Computed values

- ZrHf₂Y₄O₁₂ [#1]: r2SCAN+rVV10 (remark: doubtful) hole conductivity effective mass (directional harmonic mean) 2.009 m0
- ordered Hf₀.₇₅Ti₀.₂₅Au [#42]: DFT-PBEsol formation energy per atom -0.47 eV atom⁻¹
- (311) silicon surface, 9.8 Å film, hydrogen-capped: HISS theoretical band-gap energy 2.24 eV [measured: bulk Si (adamantine, Fd-3m): band gap = 1.12 eV (300 K)]
- Zr₄CO [#30], neutral carbon vacancy, 24-atom cell: DFT (LDA) DOS near EF (about ±0.4 eV) 0.753 states/eV per atom
- Cd2SnSiO6 [R3], Ga substituting for Sn, 1 in 4: DFT (r2SCAN) M_tot per cell 1 μ_B, largest atomic spin magnetic moment 0.109 μ_B
- PtCuAl [F-43m], (110) surface, 10.2 Å film: r2SCAN+SOC surface energy σ 1.34 J m-2
- ordered Al₀.₇₅In₀.₂₅Se [#8]: r2SCAN+D3(BJ) atomic volume 25.9 Å^3/atom
- (010) dinickel silicide surface [#59], 5.6 Å film: HSEsol WF 5.00 eV [measured: Ni2Si (Pnma): work function = 4.94 eV]
- UNI, neutral nitrogen vacancy in a sheet, 24-atom cell: DFT (r2SCAN) (remark: doubtful) DOS near EF (about ±0.4 eV) 0.658 states/eV per atom, spin polarization near the Fermi level 98.68 %
- V₇ZrC₄S₄ [#36], far pair: DFT (r2SCAN) DOS near EF (about ±0.4 eV) 0.657 states/eV per atom, defect–defect interaction energy (negative if attractive) -0.040 eV
- TiGa2F8 [C2/m], (010) surface, 10.3 Å film: hybrid DFT (HSE06) mean nearest-neighbour distance 1.861 Å, distance between the top and bottom atomic planes of the slab 9.326 Å, minimum distance between any two atoms 1.749 Å
- (110) Al₃PAsSb surface [#20], 11.0 Å film: DFT (r2SCAN) IP 4.46 eV
- ordered Hg₀.₅Zn₀.₅Te [#1], cadmium atom occupying a zinc lattice site (site 1 of 3), 1 in 6: hybrid DFT (HSE06) theoretical largest gap near EF 0.833 eV, theoretical energy gap between occupied and unoccupied states 0.833 eV
- Y₃Se₂ [#167]: r2SCAN-L DOS near EF (about ±0.2 eV) 0.788 states/eV per atom
- ordered Ta₀.₈Nb₀.₂Mo [#123]: HSEsol DOS near EF (about ±0.2 eV) 0.610 states/eV per atom
- Ta₃HfC₂As₂ [#156]: TM DOS near EF (about ±0.4 eV) 0.266 states/eV per atom
- ordered V₂In₀.₅Al₀.₅C [#187]: DFT (r2SCAN) theoretical band-gap energy 0.00 eV
- Mg₆STe₄Se [#5]: hybrid DFT (HSE06) (remark: doubtful: the cell and its end members may not have kept one structure) alloy formation enthalpy from the C2/m parent compounds Mg₆SSe₅ and Mg₆STe₅ 12.27 meV per atom
- (112̄0) Al₂NP surface [#160], 8.7 Å film: hybrid DFT (HSE06) theoretical smallest direct gap 1.800 eV
- GaAcF₆ [#166]: DFT-PBEsol bulk modulus 108 GPa
- MoRh [P4/mmm], (110) surface, 7.7 Å film: MS0 DOS near EF (about ±0.2 eV) 1.036 states/eV per atom
- WC-type NbN [P-6m2]: DFT (r2SCAN) DOS near EF (about ±0.4 eV) 0.122 states/eV per atom
- (010) HgBa₂AsSb surface [#11], 4.7 Å film: DFT-PBEsol IP 3.69 eV
- Ti₂Ge [#140]: DFT (r2SCAN) DOS near EF (about ±0.2 eV) 0.463 states/eV per atom